Calculated properties

Crystal, Symmetry, Case, Functional, Remark, Result
CaSn2S3, P-3m1, at a pressure of 1.5 GPa, r2SCAN meta-GGA, -, median optical transition energy 3.649 eV
La7YO12, Pm, at 6 GPa, DFT (PBEsol), -, median optical transition energy 8.219 eV
InGa4AlN6, P3, "-1.5% uniaxial strain along [0001], other dimensions held", DFT (PBEsol), -, median optical transition energy 7.254 eV; ΔE vs. the undeformed cell 3.037 meV atom⁻¹; uniaxial tensile stress (negative in compression) -5.307 GPa
CsK2TlCl4, P2/m, "biaxial ε∥ = +1.5%, (010) plane", HSE06+BSE, -, median optical transition energy 7.180 eV
AgCd2InS4, Cm, -, N12, -, median optical transition energy 5.340 eV
Ag2Li2TiS4, I-42m, "uniaxial ε_[001] = +2%, ε⊥ = 0", r2SCAN meta-GGA, -, median optical transition energy 4.569 eV; ΔE vs. the undeformed cell 1.145 meV atom⁻¹; uniaxial tensile stress (negative in compression) 1.027 GPa
TeO3, P-421c, -, SOGGA11, -, median optical transition energy 5.588 eV
PbGe2Br6, C2/m, -, rev-vdW-DF2, -, median optical transition energy 4.804 eV
BaSnO2, Pmmn, -, rev-vdW-DF2, -, median optical transition energy 5.206 eV
ScBiO4, Cmmm, "biaxial ε∥ = -0.5%, (010) plane", r2SCAN meta-GGA, -, median optical transition energy 6.731 eV; ΔE vs. the undeformed cell 1.090 meV atom⁻¹; average in-plane stress (tensile positive) -2.367 GPa
CN2OSe2, P212121, -, MS1, -, median optical transition energy 5.681 eV
Mg3BN3, P4/mmm, "biaxial ε∥ = +1%, (001) plane", r2SCAN meta-GGA, -, median optical transition energy 7.711 eV; ΔE vs. the undeformed cell 1.764 meV atom⁻¹; average in-plane stress (tensile positive) 2.836 GPa
PbTe, P63/mmc, uniaxial [0001] strain of -2%, r2SCAN meta-GGA, -, median optical transition energy 2.669 eV; ΔE vs. the undeformed cell 2.197 meV atom⁻¹; uniaxial tensile stress (negative in compression) -0.982 GPa
CH6N3O4Re, P-1, -, r2SCAN+D3(BJ), -, median optical transition energy 8.362 eV
InBiSb2S3Te3, Pm, -, PBE0, -, median optical transition energy 3.191 eV
CaTeF6, C2/m, -, r2SCAN meta-GGA, -, median optical transition energy 9.337 eV
HfO3, Cmcm, -, r2SCAN+D3(BJ), -, median optical transition energy 10.08 eV
ZrSnSi2O8, I-4, -, r2SCAN meta-GGA, -, median optical transition energy 10.30 eV
NaGaPH, P63mc, -, DFT (PBEsol), -, median optical transition energy 4.417 eV
Ba2CdSe2F2, P-4m2, -, Hartree-Fock, -, median optical transition energy 13.72 eV
AlB2N2P, P3m1, -, OFR2, -, median optical transition energy 7.473 eV
TlYbF3, Pm-3m, -, MS1, 4f levels left out, median optical transition energy 8.175 eV
AlSeCl, Pmmn, -, r2SCAN+D3(BJ), -, median optical transition energy 7.399 eV
Ca3In2O6, I4/mmm, at a pressure of 12 GPa, r2SCAN meta-GGA, -, median optical transition energy 8.423 eV
cinnabar-type HgTe, -, -, r2SCAN meta-GGA, -, median optical transition energy 2.986 eV
YLuN2, P-3m1, at a pressure of 16 GPa, r2SCAN meta-GGA, -, median optical transition energy 3.152 eV
Bi2S3, P21/m, on the lattice of Bi2Se3, optPBE-vdW, -, median optical transition energy 3.286 eV
NaLiGeTeO6, R3, lattice parameters set to NaLiTiTeO6 values, r2SCAN meta-GGA, -, median optical transition energy 10.09 eV
AuS2TaO7, Cmcm, -, r2SCAN+D3(BJ), -, median optical transition energy 7.466 eV
Y5AgSe8, I-4, -, N12, -, median optical transition energy 3.964 eV
ordered Hf2Pt2Al0.5In0.5Sb, I-4, -, DFT (PBEsol), -, median optical transition energy 3.185 eV
NaCuSe, Cmme, -2% biaxial strain in the (001) plane, r2SCAN meta-GGA, doubtful: it relaxed to a cell whose proportions differ from the given one's by over 8%, median optical transition energy 5.383 eV; ΔE vs. the undeformed cell 0.807 meV atom⁻¹; average in-plane stress (tensile positive) -0.369 GPa